Compound, Space group, Case, Theory, Remark, Result
Mg2GeSiP4, I-4, -, DFT (PBEsol), -, harmonic average of the effective mass of holes over crystal directions 0.334 m₀
Pb2ZrTiO6, Pmm2, ε_biax = +1.5% in the (001) plane, DFT (PBEsol), doubtful, harmonic average of the effective mass of holes over crystal directions 0.541 m₀
AgCdPS4, I-4, -, WC, -, electron effective mass 0.27 m₀
Nb4Al, Fmmm, -, DFT (PBEsol), -, mean density of states in a window of roughly ±0.2 eV centred on E_F 0.971 states/eV per atom
Mg3CrO6, R3, -, MS2, -, cell volume per atom 9.9 A^3/atom
MgNiC2, P4/nmm, -, PET-OMat-S (machine-learned potential), -, B_0 135 GPa
AuAlSe2, R3m, -, r2SCAN+D3(BJ), doubtful: it includes the strain energy of another functional's geometry, formation energy -0.39 eV/atom
BaRuPF, P4/nmm, uniaxial [100] strain of -1%, r2SCAN meta-GGA, -, "mean density of states in a window of roughly ±0.2 eV centred on E_F 0.230 states/eV per atom; strain energy 0.749 meV atom⁻¹; uniaxial stress (+ tensile, − compressive) -1.210 GPa"